Crystal & Symmetry & Theory & Result \\
\hline
Ti5Ge3 & P63/mcm & r2SCAN meta-GGA & density ρ 5.92 g/cm^3; signed distance to the hull of all other phases (positive above) -54 meV per atom; cohesive energy 5.13 eV atom⁻¹; DOS at the Fermi level 0.55 per eV per atom \\
FeBrCl & P2/m & r²SCAN+rVV10 & density ρ 4.10 g/cm^3; cohesive energy 3.49 eV atom⁻¹ \\
MnBrF2 & P4/mmm & r²SCAN+U & density ρ 3.70 g/cm^3; signed distance to the hull of all other phases (positive above) 150 meV per atom; DOS at the Fermi level 0.55 per eV per atom \\
KBaBi & P-62m & r²SCAN+rVV10 & density ρ 5.08 g/cm^3; signed distance to the hull of all other phases (positive above) 59 meV per atom; cohesive energy 2.78 eV atom⁻¹ \\